Rh₆Ca₂SrP₆ (Immm) by PBEsol+DMFT at 600 K with a fixed double counting, paramagnetic -> charge gap of the paramagnetic DMFT solution 0.0 eV, DMFT mass enhancement 1.10, linear specific-heat coefficient γ (DMFT, per f.u.) 22.2 mJ/(mol K²), DMFT local moment μ_loc (instantaneous) 1.185 Bohr magnetons, DMFT persistent local moment 0.09 Bohr magnetons